DFT results

RPBE predicts that P replacing Ni at a (110) twin boundary in NiSi (MnP-type) (solute coverage 1.47 atoms/nm²) (remark: not checked against measurements) has an energy of segregation from the same kind of site in bulk NiSi to the most stable site (negative if bound) of -0.50 eV.